compound  space group  system  experiment  method  result
cubic TlBiSn6Te8  Fm-3m  -  -  r²SCAN+rVV10  density ρ 6.88 g cm⁻³; cohesive energy (E_coh) 3.15 eV per atom
ZrPt  P63/mmc  -  -  DFT-r2SCAN  density ρ 11.53 g cm⁻³; cohesive energy (E_coh) 6.67 eV per atom; DOS at E_F 0.709 per eV per atom
LiAl4Sb4I  Pmn21  -  -  r²SCAN+rVV10  density ρ 4.07 g cm⁻³; cohesive energy (E_coh) 3.33 eV per atom
monoclinic Co4IrPd4  C2/m  -  -  DFT-r2SCAN  density ρ 11.80 g cm⁻³; cohesive energy (E_coh) 4.66 eV per atom; DOS at E_F 0.676 per eV per atom
rhombohedral YAgO2  R-3m  -  -  DFT-r2SCAN  density ρ 6.67 g cm⁻³; E_hull (compound itself excluded from the hull) 136 meV/atom; cohesive energy (E_coh) 5.51 eV per atom
KSn2Sb2  R-3m  -  -  rev-vdW-DF2  density ρ 5.11 g cm⁻³; E_hull (compound itself excluded from the hull) 15 meV/atom; DOS at E_F 0.53 per eV per atom
monoclinic Mg21Al2O24  C2/m  -  -  DFT-r2SCAN  density ρ 3.60 g cm⁻³; cohesive energy (E_coh) 5.33 eV per atom
monoclinic Nb5S8  C2/m  -  -  r²SCAN+rVV10  density ρ 4.58 g cm⁻³; E_hull (compound itself excluded from the hull) 116 meV/atom; cohesive energy (E_coh) 5.73 eV per atom; DOS at E_F 0.43 per eV per atom
Zr8O7NS8  P-4m2  -  -  DFT-r2SCAN  density ρ 5.54 g cm⁻³; E_hull (compound itself excluded from the hull) 85 meV/atom; cohesive energy (E_coh) 6.49 eV per atom; DOS at E_F 0.22 per eV per atom
tetragonal Tl3Cu2AlMo4O16  I-42d  -  -  r²SCAN+U  density ρ 5.67 g cm⁻³; E_hull (compound itself excluded from the hull) 30 meV/atom
Al  Pm  no spin  Al (fcc, Fm-3m): density 2.7 g/cm³, cohesive energy 326 kJ/mol (heat of atomization)  DFT-r2SCAN  density ρ 2.50 g cm⁻³; cohesive energy (E_coh) 3.53 eV per atom; DOS at E_F 0.351 per eV per atom
hexagonal Hf3Zr7TlC9Sb  P-6m2  -  -  DFT-r2SCAN  density ρ 8.61 g cm⁻³; E_hull (compound itself excluded from the hull) 20 meV/atom; cohesive energy (E_coh) 7.23 eV per atom; DOS at E_F 0.26 per eV per atom
tetragonal NaRh4Si3  P4/mmm  -  -  DFT-r2SCAN  density ρ 6.97 g cm⁻³; cohesive energy (E_coh) 5.31 eV per atom; DOS at E_F 0.405 per eV per atom
rhombohedral LiB26N26  R-3  -  -  r²SCAN+D4  density ρ 2.33 g cm⁻³; E_hull (compound itself excluded from the hull) 38 meV/atom; DOS at E_F 0.10 per eV per atom
rhombohedral NaHf2Be3  R-3m  -  -  DFT-r2SCAN  density ρ 6.24 g cm⁻³; E_hull (compound itself excluded from the hull) 166 meV/atom; cohesive energy (E_coh) 4.18 eV per atom; DOS at E_F 0.61 per eV per atom
orthorhombic Ta3WS8  Ama2  -  -  r²SCAN+rVV10  density ρ 6.99 g cm⁻³; E_hull (compound itself excluded from the hull) 30 meV/atom; cohesive energy (E_coh) 5.94 eV per atom; DOS at E_F 0.23 per eV per atom
tetragonal Os3Ga2As5  I4/mmm  -  -  DFT-r2SCAN  density ρ 10.89 g cm⁻³; cohesive energy (E_coh) 4.55 eV per atom; DOS at E_F 0.086 per eV per atom
YCo2Ga  Pmma  -  -  DFT-r2SCAN  density ρ 6.96 g cm⁻³; E_hull (compound itself excluded from the hull) 38 meV/atom; cohesive energy (E_coh) 4.45 eV per atom; DOS at E_F 0.62 per eV per atom
Ta2WAu  Cmme  -  -  DFT-r2SCAN  density ρ 17.88 g cm⁻³; E_hull (compound itself excluded from the hull) 107 meV/atom; cohesive energy (E_coh) 6.87 eV per atom; DOS at E_F 0.66 per eV per atom
tetragonal Hf3Au4Sn4  I-42m  -  -  DFT-r2SCAN  density ρ 11.36 g cm⁻³; E_hull (compound itself excluded from the hull) -34 meV/atom; cohesive energy (E_coh) 4.59 eV per atom
Sr10As2Se7  P-1  -  -  DFT-r2SCAN  density ρ 4.32 g cm⁻³; E_hull (compound itself excluded from the hull) 22 meV/atom; cohesive energy (E_coh) 4.27 eV per atom
rhombohedral MnIn31As31S  R3m  -  -  r²SCAN+rVV10  density ρ 5.55 g cm⁻³; E_hull (compound itself excluded from the hull) 14 meV/atom; cohesive energy (E_coh) 3.24 eV per atom; DOS at E_F 0.00 per eV per atom
monoclinic Cs2ZnGeSe4  C2  -  -  DFT-r2SCAN  density ρ 4.29 g cm⁻³; E_hull (compound itself excluded from the hull) -8 meV/atom; cohesive energy (E_coh) 3.13 eV per atom
tetragonal tantalum oxytribromide (TaOBr3)  P42/mnm  -  -  r²SCAN+rVV10  density ρ 5.63 g cm⁻³; E_hull (compound itself excluded from the hull) -8 meV/atom; cohesive energy (E_coh) 4.78 eV per atom